Calculated properties

[r2SCAN+rVV10 shifted to the HSE06 gap] KBiPo2 (space group R-3m): calculated absorption threshold measured from the band-gap energy = 0.14 eV, lowest photon energy with direct absorption coefficient α_dir ≥ 10 μm⁻¹ = 1.53 eV, direct optical absorption coefficient α at λ = 589 nm = 32 per μm, ideal PCE at 0.5 μm absorber thickness (direct transitions only) = 26.0 %
[r2SCAN+rVV10 shifted to the HSE06 gap] Rb2BaNp2S7 (space group I4/mmm): calculated absorption threshold measured from the band-gap energy = 0.00 eV, lowest photon energy with direct absorption coefficient α_dir ≥ 10 μm⁻¹ = 1.38 eV, direct optical absorption coefficient α at λ = 589 nm = 12 per μm, ideal PCE at 0.5 μm absorber thickness (direct transitions only) = 32.9 %
[r2SCAN shifted to the HSE06 gap with spin–orbit coupling] Rb2YBiS4 (space group P2/m): calculated absorption threshold measured from the band-gap energy = 0.21 eV, lowest photon energy with direct absorption coefficient α_dir ≥ 10 μm⁻¹ = 2.84 eV, direct optical absorption coefficient α at λ = 589 nm = 0.00 per μm, ideal PCE at 0.5 μm absorber thickness (direct transitions only) = 12.3 %
[r2SCAN+rVV10 shifted to the HSE06 gap] K2UNpS6 (space group P21/c): calculated absorption threshold measured from the band-gap energy = 0.11 eV, lowest photon energy with direct absorption coefficient α_dir ≥ 10 μm⁻¹ = 1.76 eV, direct optical absorption coefficient α at λ = 589 nm = 30 per μm, ideal PCE at 0.5 μm absorber thickness (direct transitions only) = 29.0 %
[r2SCAN+rVV10 shifted to the HSE06 gap] Ca3BiSb (space group Pmmn): calculated absorption threshold measured from the band-gap energy = 0.75 eV, lowest photon energy with direct absorption coefficient α_dir ≥ 10 μm⁻¹ = 1.94 eV, direct optical absorption coefficient α at λ = 589 nm = 19 per μm, ideal PCE at 0.5 μm absorber thickness (direct transitions only) = 15.8 %
[r2SCAN shifted to the HSE06 gap] Li3Ca2NpS6 (space group C2/m): calculated absorption threshold measured from the band-gap energy = 0.37 eV, lowest photon energy with direct absorption coefficient α_dir ≥ 10 μm⁻¹ = 2.98 eV, direct optical absorption coefficient α at λ = 589 nm = 0.00 per μm, ideal PCE at 0.5 μm absorber thickness (direct transitions only) = 13.9 %
[r2SCAN+rVV10 shifted to the HSE06 gap] KTlAgCl6 (space group C2): calculated absorption threshold measured from the band-gap energy = 0.09 eV, lowest photon energy with direct absorption coefficient α_dir ≥ 10 μm⁻¹ = 2.71 eV, direct optical absorption coefficient α at λ = 589 nm = 2.3 per μm, ideal PCE at 0.5 μm absorber thickness (direct transitions only) = 16.7 %
[r2SCAN shifted to the HSE06 gap] CsLiRhF6 (space group P312): calculated absorption threshold measured from the band-gap energy = 0.03 eV, lowest photon energy with direct absorption coefficient α_dir ≥ 10 μm⁻¹ = 5.17 eV, direct optical absorption coefficient α at λ = 589 nm = 0.00 per μm, ideal PCE at 0.5 μm absorber thickness (direct transitions only) = 5.0 %
[r2SCAN+U shifted to the HSE06 gap] Sr8V6O19 (space group C2): calculated absorption threshold measured from the band-gap energy = 0.60 eV, lowest photon energy with direct absorption coefficient α_dir ≥ 10 μm⁻¹ = 1.92 eV, ideal PCE at 0.5 μm absorber thickness (direct transitions only) = 15.8 %
[r2SCAN shifted to the HSE06 gap] ThAg2P2 (space group P-3m1): calculated absorption threshold measured from the band-gap energy = 0.40 eV, lowest photon energy with direct absorption coefficient α_dir ≥ 10 μm⁻¹ = 1.93 eV, direct optical absorption coefficient α at λ = 589 nm = 24 per μm, ideal PCE at 0.5 μm absorber thickness (direct transitions only) = 19.4 %
[r2SCAN+rVV10 shifted to the HSE06 gap] Po2Se (space group P63mc): calculated absorption threshold measured from the band-gap energy = 0.30 eV, lowest photon energy with direct absorption coefficient α_dir ≥ 10 μm⁻¹ = 1.18 eV, direct optical absorption coefficient α at λ = 589 nm = 120 per μm, ideal PCE at 0.5 μm absorber thickness (direct transitions only) = 18.3 %
[r2SCAN+rVV10 shifted to the HSE06 gap] Rb2KAg3Bi2 (space group R-3m): calculated absorption threshold measured from the band-gap energy = 0.26 eV, lowest photon energy with direct absorption coefficient α_dir ≥ 10 μm⁻¹ = 2.17 eV, direct optical absorption coefficient α at λ = 589 nm = 7.3 per μm, ideal PCE at 0.5 μm absorber thickness (direct transitions only) = 22.0 %
[r2SCAN shifted to the HSE06 gap with spin–orbit coupling] Sr2Zn2O2TeSe (space group P3m1): calculated absorption threshold measured from the band-gap energy = 1.43 eV, lowest photon energy with direct absorption coefficient α_dir ≥ 10 μm⁻¹ = 3.83 eV, direct optical absorption coefficient α at λ = 589 nm = 0.085 per μm, ideal PCE at 0.5 μm absorber thickness (direct transitions only) = 4.8 %
[r2SCAN shifted to the HSE06 gap with spin–orbit coupling] Cs2KInBi2 (space group Ibam): calculated absorption threshold measured from the band-gap energy = 0.20 eV, lowest photon energy with direct absorption coefficient α_dir ≥ 10 μm⁻¹ = 1.33 eV, direct optical absorption coefficient α at λ = 589 nm = 23 per μm, ideal PCE at 0.5 μm absorber thickness (direct transitions only) = 9.4 %
[r2SCAN+rVV10 shifted to the HSE06 gap] Rb2SmPuTe4 (space group P2/m) (remark: 4f levels left out): calculated absorption threshold measured from the band-gap energy = 0.11 eV, lowest photon energy with direct absorption coefficient α_dir ≥ 10 μm⁻¹ = 2.71 eV, direct optical absorption coefficient α at λ = 589 nm = 1.1 per μm, ideal PCE at 0.5 μm absorber thickness (direct transitions only) = 19.2 %
[r2SCAN+rVV10 shifted to the HSE06 gap] K4CuAgAs2 (space group C2/m): calculated absorption threshold measured from the band-gap energy = 0.38 eV, lowest photon energy with direct absorption coefficient α_dir ≥ 10 μm⁻¹ = 2.48 eV, direct optical absorption coefficient α at λ = 589 nm = 0.36 per μm, ideal PCE at 0.5 μm absorber thickness (direct transitions only) = 15.9 %
[r2SCAN+rVV10 shifted to the HSE06 gap] CsTlCuCl4 (space group P21/m): calculated absorption threshold measured from the band-gap energy = 0.03 eV, lowest photon energy with direct absorption coefficient α_dir ≥ 10 μm⁻¹ = 2.10 eV, ideal PCE at 0.5 μm absorber thickness (direct transitions only) = 21.3 %
[r2SCAN shifted to the HSE06 gap] LiPbAuS2 (space group P2/c): calculated absorption threshold measured from the band-gap energy = 1.42 eV, lowest photon energy with direct absorption coefficient α_dir ≥ 10 μm⁻¹ = 2.95 eV, direct optical absorption coefficient α at λ = 589 nm = 0.51 per μm, ideal PCE at 0.5 μm absorber thickness (direct transitions only) = 6.7 %
[r2SCAN shifted to the HSE06 gap] Nb4Rh5As5 (space group I-4): calculated absorption threshold measured from the band-gap energy = 0.40 eV, lowest photon energy with direct absorption coefficient α_dir ≥ 10 μm⁻¹ = 2.15 eV, direct optical absorption coefficient α at λ = 589 nm = 8.0 per μm, ideal PCE at 0.5 μm absorber thickness (direct transitions only) = 19.5 %
[r2SCAN shifted to the HSE06 gap] Ba2PdO3 (space group Immm): calculated absorption threshold measured from the band-gap energy = 1.48 eV, lowest photon energy with direct absorption coefficient α_dir ≥ 10 μm⁻¹ = 3.49 eV, direct optical absorption coefficient α at λ = 589 nm = 0.00 per μm, ideal PCE at 0.5 μm absorber thickness (direct transitions only) = 2.7 %
[r2SCAN+U shifted to the HSE06 gap] BaDyFe4O7 (space group P21) (remark: 4f levels left out): calculated absorption threshold measured from the band-gap energy = 0.02 eV, lowest photon energy with direct absorption coefficient α_dir ≥ 10 μm⁻¹ = 3.67 eV, direct optical absorption coefficient α at λ = 589 nm = 0.00 per μm, ideal PCE at 0.5 μm absorber thickness (direct transitions only) = 13.9 %
[r2SCAN shifted to the HSE06 gap] FrSbTeO6 (space group Imma): calculated absorption threshold measured from the band-gap energy = 0.85 eV, lowest photon energy with direct absorption coefficient α_dir ≥ 10 μm⁻¹ = 4.59 eV, direct optical absorption coefficient α at λ = 589 nm = 0.00 per μm, ideal PCE at 0.5 μm absorber thickness (direct transitions only) = 1.6 %
[r2SCAN shifted to the HSE06 gap] K2TlLaO4 (space group P2/m): calculated absorption threshold measured from the band-gap energy = 0.35 eV, lowest photon energy with direct absorption coefficient α_dir ≥ 10 μm⁻¹ = 3.67 eV, direct optical absorption coefficient α at λ = 589 nm = 0.00 per μm, ideal PCE at 0.5 μm absorber thickness (direct transitions only) = 7.8 %
[r2SCAN shifted to the HSE06 gap] Cu2CdSnSe2S2 (space group Fmm2): calculated absorption threshold measured from the band-gap energy = 0.03 eV, lowest photon energy with direct absorption coefficient α_dir ≥ 10 μm⁻¹ = 1.82 eV, direct optical absorption coefficient α at λ = 589 nm = 18 per μm, ideal PCE at 0.5 μm absorber thickness (direct transitions only) = 27.4 %